First-principles data

We ran optB88-vdW on rev-vdW-DF2 geometries on an ordered monolayer of the carboxylic acid C5H10O2 (R-COOH → RCOO* + H*, R = butyl, H* on a surface anion) on pristine (0001) face of the α polymorph of Al$_{2}$O$_{3}$ (2.56 × 10¹⁴ molecules/cm², 1 per cell) (remark: not checked against measurements) and found that its reaction energy per molecule (from the uncoated surface and the gas, negative if favourable) is -2.91 eV.

When an ordered monolayer of the carboxylic acid C3H6O2 (R-COOH → RCOO* + H*, R = ethyl, H* on a surface anion) on pristine m-HfO$_{2}$($\bar{1}$11) (4.58 × 10¹⁴ molecules/cm², 2 per cell) is calculated with rev-vdW-DF2 (remark: not checked against measurements), the reaction energy per molecule (from the uncoated surface and the gas, negative if favourable) is -2.14 eV and the reaction energy per area (from the uncoated surface and the gas, negative if favourable) is -9.8 eV/nm².

We ran BEEF-vdW on rev-vdW-DF2 geometries on an ordered monolayer of the sulfonic acid C4H10O3S (R-SO3H → RSO3* + ½ H2, R = butyl) on bare Cu(111) (5.21 molecules per nm², 2 per cell) (remark: not checked against measurements) and found that its reaction energy per molecule (from the uncoated surface and the gas, negative if favourable) is -0.66 eV and its work function of the uncoated surface is 4.99 eV.

We ran r2SCAN+rVV10 on rev-vdW-DF2 geometries on an ordered monolayer of the phosphonic acid C4H11O3P (R-PO(OH)2 → RPO3H* + ½ H2, R = butyl) on bare Ru(0001) (4.54 molecules per nm², 2 per cell) (remark: not checked against measurements) and found that its reaction energy per molecule (from the uncoated surface and the gas, negative if favourable) is -2.69 eV and its work function of the uncoated surface is 5.16 eV.

When an ordered monolayer of the phosphonic acid C4H11O3P (R-PO(OH)2 → RPO3H* + ½ H2, R = butyl) on bare Mo(110) surface (4.77 × 10¹⁴ molecules/cm², 1 per cell) is calculated with r2SCAN+rVV10 on rev-vdW-DF2 geometries (remark: not checked against measurements), the reaction energy per molecule (from the uncoated surface and the gas, negative if favourable) is -3.34 eV and the work function of the uncoated surface is 4.76 eV.

We ran optB88-vdW on rev-vdW-DF2 geometries on an ordered monolayer of the phosphonic acid C12H27O3P (R-PO(OH)2 → RPO3H* + H*, R = dodecyl, H* on a surface anion) on bare rutile TiO2(110) (2.61 × 10¹⁴ molecules/cm², 1 per cell) (remark: not checked against measurements; sensitive to the slab's thickness) and found that its reaction energy per molecule (from the uncoated surface and the gas, negative if favourable) is -4.03 eV.